Calculated properties

crystal & symmetry & case & functional & remark & ω$_{max}$(Γ) [1/cm] \\
\hline
NiCuBa$_2$Ge$_6$ & Amm2 & at 4 GPa & PBEsol & without LO-TO splitting & 238 \\
Ni$_2$Y$_2$GeSi & P-6m2 & - & LDA & without LO-TO splitting & 332 \\
NiPd$_2$Ge$_4$ & R-3m & - & PBEsol & without LO-TO splitting & 286 \\
Hf$_6$N$_2$O & P-31m & at 2.5 GPa & HSE06 & without LO-TO splitting & 537 \\
AgIn2AsS2 & I-4m2 & at 1 GPa & PBEsol+D3 & without LO-TO splitting & 309 \\
Ba3OSe2 & P-3m1 & - & PBEsol & without LO-TO splitting & 259 \\
Rh$_2$NiTi$_3$ & P4/mmm & - & PBEsol & without LO-TO splitting & 265 \\
ordered PbS0.25Se0.25Te0.5 & P3m1, #156 & on the lattice of Hg4SSeTe2 & SevenNet-l3i5 (machine-learned potential) & without LO-TO splitting & 227 \\
Ga$_3$In$_2$NAs$_4$ & R3m & - & PET-OMat-S (machine-learned potential) & without LO-TO splitting & 541 \\
Rb2KCl3 & P-3m1 & - & PBEsol & without LO-TO splitting & 168 \\
cobalt metaphosphate & P-31m & - & HSE06 & not the ground state; without LO-TO splitting & 905 \\
Ge$_4$PbC$_3$ & P3m1 & on the lattice of Ge4SnC3 & MACE-MPA-0 (machine-learned potential) & without LO-TO splitting & 625 \\
SnCd$_2$GeP$_4$ & I-4 & +3.6% biaxial strain in the (100) plane & PBEsol & without LO-TO splitting & 342 \\
Al$_2$AuZr & P4/mmm & - & EAM (force field) & doubtful: it relaxed to a cell whose proportions differ from the given one's by over 8%; without LO-TO splitting & 234 \\
TlScK$_2$I$_6$ & R3 & - & PET-OMAD-S (machine-learned potential) & without LO-TO splitting & 185 \\
CuIn$_3$Cl$_4$ & I-42m & - & PET-OMat-S (machine-learned potential) & without LO-TO splitting & 211 \\
Ga$_2$InP$_2$Sb & Imm2 & -2.25% uniaxial strain along [010] & HSE06 & without LO-TO splitting & 346 \\
Al$_3$Cu$_2$AgZr$_2$Sc & Amm2 & - & PET-OMAD-S (machine-learned potential) & without LO-TO splitting & 323 \\
SiGeO4 & P21212 & - & PBEsol & without LO-TO splitting & 839 \\
Ga$_3$NPSb & P3m1 & +0.75% shear strain between [0001] and [11-20] & r2SCAN & without LO-TO splitting & 579 \\
AgPS$_3$ & Immm & - & r2SCAN & without LO-TO splitting & 634 \\
Ag$_4$CaP$_2$ & Cmmm & +1.6% biaxial strain in the (001) plane, other dimensions held & PET-MAD-S 1.6 (machine-learned potential) & without LO-TO splitting & 332 \\
Hg$_3$CdTe$_4$ & R3m & at 0.5 GPa & Stillinger-Weber (force field) & without LO-TO splitting & 200 \\
ZrW2S5Se & Cm & +1.5% biaxial strain in the (001) plane & rVV10 & without LO-TO splitting & 400 \\